r²SCAN+rVV10 run on SiCl₄ adsorbed on fluorinated wurtzite ZnO(0001), with 5.6 bridging F per nm², coverage 0.92 per nm², intact (remark: the slab has an unscreened polarization field; at best metastable, as a reacted form is lower in r2SCAN+rVV10; a bond of the surface opens) finished: q_ads (Bader, net) = 0.20 e, adsorption-induced change in vacuum level, ΔE_vac = -0.01 eV
r²SCAN+rVV10 run on GaCl3 adsorbed on TiN(111), with a full layer of NH in the places of the next N, coverage 1.08 per nm², intact (remark: an idealized termination) finished: q_ads (Bader, net) = -0.21 e, change in work function on adsorption (ΔΦ) = 2.43 eV
r²SCAN+rVV10 run on Pd(acac)2 adsorbed on bare Cu(111), coverage 0.67 per nm², intact finished: q_ads (Bader, net) = -0.05 e, change in work function on adsorption (ΔΦ) = -1.15 eV
r²SCAN+rVV10 run on CH3F adsorbed on Ir(111), with a quarter layer of O in fcc hollows (2×2), coverage 0.98 per nm², intact finished: q_ads (Bader, net) = 0.02 e, change in work function on adsorption (ΔΦ) = -0.70 eV
rev-vdW-DF2 run on RuCl(CO)₃ on Al-terminated RuAl(100) (remark: some starts fell apart, so it may be short-lived) finished: total net Bader charge summed over the adsorbate atoms = -3.12 e, work function change upon adsorption at one adsorbate per 1.07 nm² = 1.21 eV, highest harmonic wavenumber of the adsorbate = 2007 cm^-1
r²SCAN+rVV10 run on TDMAH adsorbed on clean Pt(111), coverage 0.94 per nm², intact finished: q_ads (Bader, net) = 0.65 e, change in work function on adsorption (ΔΦ) = -1.79 eV
r²SCAN+rVV10 run on SiMe3(NMe2) adsorbed on θ-TaN(0001), with a full layer of NH in the places of the next N, coverage 1.12 per nm², intact (remark: an idealized termination) finished: q_ads (Bader, net) = 0.00 e, change in work function on adsorption (ΔΦ) = -0.13 eV
r²SCAN+rVV10 run on SiMe4 adsorbed on bare anatase TiO2(101), coverage 0.86 per nm², intact finished: q_ads (Bader, net) = 0.03 e, adsorption-induced change in vacuum level, ΔE_vac = -0.37 eV
r²SCAN+rVV10 run on SiMe3F adsorbed on α-cristobalite SiO2(101) with 4.9 single silanols per nm², coverage 0.61 per nm², intact finished: q_ads (Bader, net) = 0.02 e, adsorption-induced change in vacuum level, ΔE_vac = -0.41 eV
rev-vdW-DF2 run on H₂ on Ru(10-15) in the presence of preadsorbed Cp (2.4 × 10¹⁴ cm⁻²), 1.69 nm² cell (remark: the search may have missed a lower arrangement of the layer) finished: total net Bader charge summed over the adsorbate atoms = -0.11 e, ΔΦ_ads = 0.04 eV, highest harmonic wavenumber of the adsorbate = 2148 cm^-1
rev-vdW-DF2 run on Cl-precovered Rh(111) (6.0 Cl per nm²) with adsorbed SiH₄, 1.01 nm² cell (remark: a pose with a barely broken bond is lower; an adsorbed state may be short-lived; it may split as it lands) finished: total net Bader charge summed over the adsorbate atoms = 0.51 e, ΔΦ_ads = 0.13 eV, highest harmonic wavenumber of the adsorbate = 2162 cm^-1
r²SCAN+rVV10 run on hexafluoroacetylacetone (enol) adsorbed on fluorinated α-Al2O3(0001), with 15.3 bridging F per nm², coverage 0.73 per nm², intact finished: q_ads (Bader, net) = 0.01 e, adsorption-induced change in vacuum level, ΔE_vac = 0.07 eV
rev-vdW-DF2 run on adsorbed SiIN(CH₃)₂ on the silicon-terminated (210) surface of TiSi (indexed with b < c < a) finished: total net Bader charge summed over the adsorbate atoms = -0.56 e, work function change upon adsorption at one adsorbate per 0.97 nm² = -0.48 eV, highest harmonic wavenumber of the adsorbate = 3014 cm^-1
rev-vdW-DF2 run on Al(N(CH₃)₃) adspecies on the (110) surface of Al/Co-terminated CoAl finished: total net Bader charge summed over the adsorbate atoms = 1.18 e, work function change upon adsorption at one adsorbate per 0.91 nm² = -2.40 eV, highest harmonic wavenumber of the adsorbate = 3036 cm^-1
rev-vdW-DF2 run on SiCl(CH₃)₂ on Co(0001) (remark: some starts fell apart, so it may be short-lived) finished: total net Bader charge summed over the adsorbate atoms = 0.01 e, work function change upon adsorption at one adsorbate per 0.85 nm² = -0.54 eV, highest harmonic wavenumber of the adsorbate = 3014 cm^-1
rev-vdW-DF2 run on SiI adsorbed on the silicon-terminated (112) face of tetragonal MoSi₂ already carrying 7.3 silicon adatoms per square nanometer, 1.24 nm² cell (remark: the surface itself rearranges; the layer rearranges into a lower form than its reference; an adsorbed state may be short-lived; the search may have missed a lower arrangement of the layer) finished: total net Bader charge summed over the adsorbate atoms = -0.01 e, ΔΦ_ads = 0.40 eV, highest harmonic wavenumber of the adsorbate = 295 cm^-1